First-principles data

With r2SCAN+rVV10, we obtain for the neutral hydrogen interstitial in Ag$_3$Pd$_2$Mg$_3$ (P$\bar{6}$2m, no. 189) (24-atom cell, μ$_i$ = μ$_i$(pure element)) a defect formation enthalpy ΔH$_f$ of 0.16 eV.